Simulation summary

bare Si(100) in the p(2×2) buckled-dimer reconstruction, Mo atom (in C5MoO5; bonded to 5 C, and to Si of the surface) of reacted Mo(CO)6 (split into C5MoO5 (on Si) and CO (on Si)), at a coverage of 0.85/nm² by r2SCAN on r2SCAN+rVV10 geometries (remark: other products may be lower) → ground-state Bader charge of Mo 1.28 e, final-state partial charge on Mo from Bader analysis, including the charge of the core hole 0.93 e, core-hole-induced increase in the adsorbate's Bader electron count (overestimates CT) 0.40
gaseous GeI2, name: diiodogermylene by binary-encounter-Bethe (BEB) theory on Hartree-Fock orbitals with an ωB97M-V threshold (remark: not checked against measurements) → total electron-impact ionization cross section at 70 eV 14.0 Å², total electron-impact ionization cross section at 100 eV 12.6 Å², total electron-impact ionization cross section at 200 eV 9.00 Å², total electron-impact ionization cross section at 500 eV 4.86 Å², total electron-impact ionization cross section at 1000 eV 2.85 Å²
clean Pt(111), one impact of a neutral 14.3 eV Xe atom, target at 0 K, bombarded at 45° to the normal, line of incidence 1.53 and 1.54 Å from two Pt atoms in the top surface plane by r2SCAN molecular dynamics (remark: one trajectory, not a mean) → final Ek(remaining atoms) at t = 335 fs 2.53 eV, end-of-run PE gain (after 335 fs) 1.67 eV, time-integrated power lost through damping to the surrounding solid at the end of the 335 fs trajectory 1.62 eV
clean Mo(110), reaction Mo(C6H6)2 → C12H11Mo* + H* (by C-H scission) at a full inhibitor layer of (dimethylamino)trimethylsilane (bound by SiMe3(NMe2) → SiC5H14N* + ½ H2; 2.0 per nm²), lateral cell area 1.54 nm², under 10 Pa of gas by transition-state theory on rev-vdW-DF2//r2SCAN+rVV10 (remark: not checked against measurements; an unconfirmed saddle; the inhibitors move aside, over an unknown barrier; with estimated vibrations) → Arrhenius activation energy of the reaction from the adsorbed state at 250 °C 0.83 eV, log10 k_fwd (k_fwd in s⁻¹, adsorbed reactant) at 250 °C 3.7, log10 kr (reverse reaction, kr in s⁻¹) at 250 °C 2.5
GaN(0001), with OH on three in four of the top Ga atoms and H2O on the rest, after replacing 1.0 OH per nm² by Br, 1.05 nm² cell by r2SCAN+rVV10 (remark: the polar slab has an unscreened field; the starting surface has a lower form) → highest occupied state of the slab's upper half relative to the vacuum level -6.66 eV, lowest unoccupied state in the upper half of the slab, referenced to the vacuum level -3.17 eV
gaseous MgH2, name: magnesium dihydride by binary-encounter-Bethe (BEB) theory on Hartree-Fock orbitals with an ωB97M-V threshold (remark: not checked against measurements) → total electron-impact ionization cross section at 10 eV 0.0367 Å², total electron-impact ionization cross section at 12 eV 0.572 Å², total electron-impact ionization cross section at 15 eV 1.66 Å², total electron-impact ionization cross section at 20 eV 2.92 Å², total electron-impact ionization cross section at 30 eV 4.05 Å², total electron-impact ionization cross section at 50 eV 4.39 Å²
baddeleyite (ZrO2), Zr-site Pd, charge 0, atom: O with 3 Zr at 2.07 to 2.13 Å, 2.9 Å from the defect by r²SCAN → ground-state Bader charge of O -1.29 e, Bader charge difference Δq of O (defective minus pristine crystal) 0.07 e
adsorbed Ru monomer on two Ru monolayers grown pseudomorphically on Rh(111) by GGA-PBEsol (remark: not checked against measurements; the added element's arrangement is assumed) → Ea for hopping along the fast-diffusion direction 0.598 eV
Cu(100) whose terrace holds 1.0 H atoms per nm², etch step *Cu + *H → CuH(g) (the Cu is an adatom, and takes H from the terrace), cell area 1.01 nm² by transition-state theory on r2SCAN+rVV10 (remark: not checked against measurements; a higher saddle may lie on the way; the products lie above the transition state) → log10 of the rate constant of the barrier-crossing step at 25 °C, with k in s⁻¹ 9.1, log10 of the rate constant of the barrier-crossing step at 250 °C, with k in s⁻¹ 10.8, log10 of the rate constant of the barrier-crossing step at 600 °C, with k in s⁻¹ 11.7
Si DB with N_2O backbonding near the Si4O5N2/Si(001) interface, 4.1 Å into the amorphous Si4O5N2 from interface 1, total charge 0, reaction: Si• + HCl → Si-Cl + H by r²SCAN (remark: one path at one site in one model; the released atom ends up bonded, not free; a doubtful saddle; no saddle lies above both ends; only H's modes are counted; not checked against measurements) → forward-barrier shift from zero-point motion with hydrogen 0.000 eV, ZPE correction to the forward barrier (D) 0.000 eV, ΔZPE of the reverse barrier with hydrogen -0.047 eV, ZPVE correction to the reverse reaction barrier with D -0.033 eV, reaction-energy shift from zero-point motion for ¹H 0.047 eV, reaction ZPE change, products minus reactants, with D 0.033 eV
melt-quenched amorphous InGaZnO4 (quench rate 270 K/ps), Zn atom (bonded to 4 O; 2.42 Å from the defect) at interstitial H (charge -1; as H on metal; nearest metals Zn at 1.7 Å, Zn at 1.7 Å, Zn at 2.4 Å, Zn at 2.5 Å and Zn at 3.0 Å) by HSE06 on r2SCAN geometries (remark: such values missed their lab check; a learned potential made the glass; usually not the lowest form at this charge) → nuclear quadrupole coupling constant C_Q of ⁶⁷Zn 30.4 MHz
adsorbed SiBr2Cl2 on silicon-terminated MoSi2(10-11) (hexagonal polymorph) by rev-vdW-DF2 → adsorbate Cl–Si bond length 2.04 Å, longest Si–Br bond in the adsorbed species 2.22 Å